Compound	Space group	Method	Remark	Formation enthalpy [eV/atom]
Mg8ScPt6	R-3	PET-OMAD-S (machine-learned potential)	-	-0.7
Nb4Ru5Zn	P4/mmm	r²SCAN	-	-0.3
Rh3Ni4	I4/mmm	r²SCAN+rVV10	doubtful: it includes the strain energy of another functional's geometry	0.0
Ru3CoRh2Al6	Cmmm	HSE	-	-1.0
BaPdO3	C2/m	r²SCAN+rVV10	-	-1.7
Nb3MoRu2	Cmmm	DFT-LDA	doubtful: it includes the strain energy of another functional's geometry	-0.2
ScInAl4N6	Cm	SCAN	doubtful: it includes the strain energy of another functional's geometry	-1.4
K2Pd3Se4	Fmmm	SevenNet-0 (machine-learned potential)	-	-0.7
Ru3OsTe4Se4	C2/m	TPSS	doubtful: it includes the strain energy of another functional's geometry	-0.2
Pb3S2Br2	C2/m	DFT-LDA	doubtful: it includes the strain energy of another functional's geometry	-0.8
SrHgSn	P6_3mc	r²SCAN	-	-0.6
Sr2AlTe4	P21/m	PET-OMAD-S (machine-learned potential)	-	-1.1